Computed values

r2SCAN meta-GGA gives SnSi₇C₃Ge₅ (space group R3m, no. 160) an average volume per atom of 17.7 Å3/atom.
r2SCAN meta-GGA gives uranium palladium silicide (UPd₂Si₂) (space group I4/mmm, no. 139) a density of states within about 0.4 eV of the Fermi energy of 0.916 states/eV per atom and a maximum atom-resolved spin moment of 2.436 Bohr magnetons. Experimentally, UPd2Si2 (I4/mmm) has an ordered moment of 1.9 μB (ThCr2Si2 type, for U, 8 K, elastic neutron scattering).
GGA-PBEsol gives HfPtIn intermetallic (space group P6̄2m, no. 189) an average volume per atom of 18.8 Å3/atom.
GGA-PBEsol gives Rh2O3(II)-type Ga₂O₃ an E_f of -1.91 eV per atom. Experimentally, Ga2O3 (β, C2/m) has a formation enthalpy of -260.3 kcal/mol (298 K).